Within r2SCAN with HSE06 band edges, Sb on Al's site in InAl3P4 (P-43m) (an ordered alloy) (remark: such peaks were too low in GaN) is found to have an emission peak energy for radiative electron capture in charge state +2 of 1.06 eV.

A substitutional Er impurity at the Ge site in argutite (GeO2) was studied in r2SCAN with HSE06 band edges + a polaron self-interaction correction (remark: such peaks were too low in GaN; this method missed its lab check on levels), where its emission peak energy for radiative electron capture in charge state 0 equals 1.87 eV.

A substitutional Sb impurity at the Al site in AlGa7As8 (F-43m) (chemically ordered alloy) was studied in r2SCAN with HSE06 band edges (remark: such peaks were too low in GaN), where its emission peak energy for radiative electron capture in charge state +2 equals 0.55 eV.

A substitutional Pb impurity at the Al site in Al7InN8 (Cm) (atomically ordered alloy, substitution at the 2a Wyckoff site, 4 neighbouring N atoms, average site–N distance 1.91 Å) was studied in r2SCAN with HSE06 band edges (remark: such peaks were too low in GaN; this method missed its lab check on levels), where its Eem (radiative h⁺ capture, initial charge 0) equals 2.13 eV.

Within r2SCAN with HSE06 band edges, a substitutional P impurity at the O site in ZnMgO2 (Pmc21) (ordered alloy, 2a site coordinated by 2 Mg and 2 Zn at an average distance of 1.98 Å) (remark: such peaks were too low in GaN; this method missed its lab check on levels) is found to have an Eem (radiative h⁺ capture, initial charge -1) of 2.09 eV.

Te on C's site in B4C (Cm) (on the 2a site with 6 B neighbours at a mean 1.74 Å) was studied in r2SCAN with HSE06 band edges (remark: such peaks were too low in GaN), where its Eem (radiative h⁺ capture, initial charge 0) equals 1.51 eV.

Within r2SCAN with HSE06 band edges, Mn in an interstitial position in hexagonal La2O3 (P-3m1) (remark: a lower state may be missing; such peaks were too low in GaN) is found to have an emission peak energy for radiative electron capture in charge state +3 of 1.40 eV.

Pd on B's site in Al7BN8 (Cm) (an ordered alloy) was studied in r2SCAN with HSE06 band edges (remark: such peaks were too low in GaN), where its emission peak energy for radiative electron capture in charge state 0 equals 2.35 eV.

A substitutional Nb impurity at the Ge site in cristobalite-like GeSe2 (I-42d) was studied in r2SCAN+rVV10 with HSE06 band edges (remark: such peaks were too low in GaN; this method missed its lab check on levels), where its emission peak energy for radiative electron capture in charge state +1 equals 1.35 eV.

Within r2SCAN with HSE06 band edges, a substitutional Pt impurity at the In site in Al3InAs4 (P-43m) (chemically ordered alloy) (remark: such peaks were too low in GaN) is found to have an Eem (radiative h⁺ capture, initial charge -1) of 0.98 eV.

A substitutional Ir impurity at the Mg site in Zn3MgSe4 (P-43m) (chemically ordered alloy) was studied in r2SCAN with HSE06 band edges (remark: such peaks were too low in GaN), where its emission peak energy for radiative electron capture in charge state +1 equals 1.32 eV.

Nb on Be's site in wurtzite BeO (P63mc) was studied in r2SCAN with HSE06 band edges (remark: an unsure finite-size correction; such peaks were too low in GaN), where its emission peak energy for radiative electron capture in charge state +2 equals 4.53 eV.

A substitutional Ir impurity at the Al site in zinc-blende AlP was studied in r2SCAN with HSE06 band edges (remark: such peaks were too low in GaN), where its emission peak energy for radiative electron capture in charge state +1 equals 0.87 eV.

A substitutional Na impurity at the Mo site in 2H-MoTe2 was studied in r2SCAN+rVV10 with HSE06 band edges (remark: such peaks were too low in GaN), where its Eem (radiative h⁺ capture, initial charge -2) equals 0.66 eV.

Ce on Al's site in GaAl3P4 (P-43m) (an ordered alloy) was studied in r2SCAN with HSE06 band edges (remark: such peaks were too low in GaN; not checked against measurements), where its emission peak energy for radiative electron capture in charge state +1 equals 1.42 eV.

Within r2SCAN with HSE06 band edges, Re on Al's site in ScAl7N8 (Cm) (an ordered alloy, on the 2a site with 4 N neighbours at a mean 1.91 Å) (remark: such peaks were too low in GaN) is found to have an emission peak energy for radiative electron capture in charge state +2 of 2.32 eV.

C on Mg's site in rutile MgF2 (P42/mnm) was studied in r2SCAN with HSE06 band edges (remark: such peaks were too low in GaN), where its emission peak energy for radiative electron capture in charge state +1 equals 2.05 eV.

Within r2SCAN+rVV10 with HSE06 band edges, Pt on Ga's site in GaAlSb2 (P-4m2) (an ordered alloy) (remark: a lower state may be missing; such peaks were too low in GaN) is found to have an Eem (radiative h⁺ capture, initial charge -1) of 0.49 eV.